Simulation summary

We ran SCAN on tetragonal WSb2 (space group No. 140) and found that its calculated band gap is 0.0 eV.